First-principles data

DFT (r2SCAN) predicts that the (100) face of Zn3Pt (I4/mmm) (3.7 Å film) has a γ_surf of 1.19 J/m2.
vdW-DF3-opt1 predicts that the (100) face of Hg4CdTe5 (Imm2) (9.2 Å film) (remark: doubtful: the cells may differ in a second way, such as a distortion that only some of them made, so their differences needn't come from the stated change) has a conduction band minimum below the vacuum level of 4.40 eV.
sX-LDA predicts that the (110) face of FeFr3F6 (Fm-3m) (10.1 Å film) has a calculated bandgap of 6.42 eV.
HSE06+D3(BJ) gives a neutral Va_Se center (next to 3 Al) in AlAsSe3 (C2/m) (30-atom cell, from the pure elements) (remark: doubtful: it includes the strain energy of another functional's geometry) a defect formation enthalpy ΔH_f of 2.33 eV.
rVV10 predicts that an Al_Ta center (site 1 of 2) in 4Hb-TaS2 (P6_3/mmc) (1 in 12) has a substitution energy of 0.73 eV.
DFT (r2SCAN) predicts that a neutral Ga_Ge center in GaYGe (P3m1) (24-atom cell) has an average outward relaxation of the first-neighbor shell around the defect of -0.042 Å and a largest displacement of a host atom of 0.052 Å.
DFT (r2SCAN) predicts that a Ga_Zn center in Ni2ZnSe4 (I4_1/amd) (1 in 4) has a substitution energy of 0.03 eV.
DFT (PBEsol) predicts that Y2Sc2BBr5 (C2/m) has an average DOS within approximately ±0.4 eV of the Fermi level of 0.398 states/eV per atom.
DFT (r2SCAN) predicts that the (311) face of In2Pt (Fm-3m) (7.7 Å film) has an average DOS within approximately ±0.2 eV of the Fermi level of 0.489 states/eV per atom.
PET-OMat-S (machine-learned potential) predicts that a Fe_Co center in PdCo4Se8 (I-4m2) (1 in 8) has a substitution energy of 0.12 eV.
PBEsol+DMFT gives the (100) face of Ni2Co7Ir (C2/m) (6.2 Å film) a largest local d moment surviving at long times in the paramagnet of 1.266 μB, a largest instantaneous d-electron local moment of 1.779 μB and a quasiparticle mass renormalisation of 2.972.
hybrid DFT (HSE06) predicts that a slab model of the (110) surface of MnInI3 (about 8 Å thick (on the ordered crystal's own axes), with Br for the outermost I) has a magnetic moment of 1.00 μB/atom.
rMS-RPBEl predicts that a Cu_Rh center in Rh3Ti5 (Im-3m) (1 in 12) (remark: doubtful: it includes the strain energy of another functional's geometry) has a substitution energy of 1.60 eV.
hybrid DFT (HSE06) gives K2SCl6 (Fm-3m) a calculated bandgap of 2.92 eV.
PBEsol+D3(BJ) gives a neutral Va_In center (site 4 of 4) in AlIn2PAs2 (P1) (24-atom cell) a calculated maximum gap around the Fermi energy of 0.670 eV and a calculated HOMO-LUMO gap of 0.000 eV.
hybrid DFT (HSE06) predicts that the (100) face of WZr2Ge2 (P4/mbm) (10.2 Å film) has a vacuum work function of 4.03 eV.
revPBE0 predicts that MgBeHg4S6 (Cm) has a calculated bandgap of 2.37 eV.
hybrid DFT (HSE06) predicts that the (100) face of Ag3AsSe4 (Pmn2_1) (8.0 Å film) has a calculated bandgap of 2.16 eV.
r2SCAN+SOC gives In substituting for Ge (12-fold site) in V10Ge7 (P-31m) (1 in 14) an average DOS within approximately ±0.4 eV of the Fermi level of 0.729 states/eV per atom.
DFT (r2SCAN) predicts that the (010) surface of Ca2Mg3Au2Ga (Cm) (6.5 Å film) has a mean nearest-neighbor separation of 2.770 Å, a z_max − z_min of the slab's atomic positions of 4.400 Å and a minimum interatomic distance of 2.630 Å.
DFT (PBEsol) gives a slab model of the (10-10) surface of VRbBr3 (about 13 Å thick, with K for the outermost Rb) a mean nearest-neighbor separation of 2.765 Å, a vertical distance between the top and bottom atoms of 10.46 Å and a substituent–host NN distance in the slab of 3.240 Å.
SevenNet-l3i5 (machine-learned potential) predicts that Ti2CSb (R-3m) has a single-crystal elastic constant C44 of 30.04 GPa, a Poisson's ratio from the Hill-averaged bulk and shear moduli of 0.352, a polycrystalline P-wave velocity of 5.439 km/s, a transverse acoustic velocity v_T in polycrystalline form of 2.602 km/s and a Debye characteristic temperature from elastic data of 352.7 K.
DFT (r2SCAN) gives a neutral Sr vacancy (7-fold site) in Sr2PtI (P21/m) (32-atom cell) an average outward relaxation of the first-neighbor shell around the defect of 0.105 Å and a largest displacement of a host atom of 0.229 Å.
DFT (r2SCAN) predicts that the (010) face of NiPtGe2 (P2_1/m) (5.4 Å film) has a mean nearest-neighbor separation of 2.354 Å, a z_max − z_min of the slab's atomic positions of 3.562 Å and a minimum interatomic distance of 2.292 Å.
WC gives the (110) surface of RuPtNi2 (P4/mmm) (7.4 Å film) an average DOS within approximately ±0.2 eV of the Fermi level of 1.507 states/eV per atom.
DFT-LDA gives the (110) face of W5V4Nb (P4/mmm) (8.7 Å film) a vacuum work function of 4.58 eV.
DFT (PBEsol) predicts that the (001) surface of AuSn (Pnma) (11.1 Å film) has an average DOS within approximately ±0.4 eV of the Fermi level of 0.464 states/eV per atom.
r2SCAN+SOC gives Ca2MgAu (P4/mmm) (remark: doubtful) an average DOS within approximately ±0.2 eV of the Fermi level of 0.626 states/eV per atom.
HISS+SOC gives the (001) face of AgS2 (Pa-3) (9.2 Å film) (remark: doubtful: it includes the strain energy of another functional's geometry) a γ_surf of 0.25 J/m2.
SOGGA gives ZnAlMn2 (P4/mmm) a magnetic moment of 1.36 μB/atom.
N12 predicts that the (010) face of SbGaS2Te (Cc) (9.3 Å film) has a conduction band minimum below the vacuum level of 4.41 eV.
r2SCAN+D3(BJ) gives Sb substituting for Sn (site 2 of 2) in ZrTaSn2S8 (P2/m) (1 in 4) a lattice parameter a of 6.234 Å, a b of 3.584 Å, a unit cell dimension c of 11.81 Å, a mean dopant-site bond length (CN = 6) of 2.605 Å and a volumetric strain based on volume per atom of 0.624 %.